- CaNb2In4 in I4/mmm: r²SCAN compression modulus 92 GPa